When an O vacancy near the interface of monoclinic HfO2(001) on amorphous SiO2 (0.8 Å into the monoclinic HfO2 from interface 2, total charge 0, reaction: among the atoms of the O vacancy + H2, a step that forms Hf-H) is calculated with RPBE (remark: one path at one site in one model; not checked against measurements), the formation energy of the final state from the neutral site and gas-phase H<sub>2</sub> is -1.36 eV.